crystal & space group & case & functional & remark & shortest In-N bond length at the In core [angstrom] & length of the most extended indium–nitrogen bond at the indium core [angstrom] & length of the shortest indium-indium bond at the In core [angstrom] & longest In–In bond length in the In dislocation core [angstrom] \\
\hline
indium nitride & P6$_3$mc, hexagonal & Frank–Shockley partial dislocation, 1/6⟨2-203⟩ partial dislocation, line along ⟨11-20⟩, fault in the (0001) plane, core configuration of lowest energy found, periodic dipoles with 15 Å between cores & DFT-r2SCAN & not checked against measurements; the cell has little or no gap, so it may not be converged & 2.10 & 2.32 & 2.62 & 2.78 \\